Calculated properties

ωB97M-V//ωB97X-D3(BJ) predicts that gaseous Mn(iPr-amd) (name: (N,N'-diisopropylacetamidinato)manganese) has a change in cation energy upon geometry optimization from the neutral structure of -0.25 eV and a ΔE_relax (anion, neutral geometry → anion geometry) of -0.10 eV.
ωB97M-V//ωB97X-D3(BJ) predicts that gaseous BMe2F (name: fluorodimethylborane) has a change in cation energy upon geometry optimization from the neutral structure of -0.73 eV.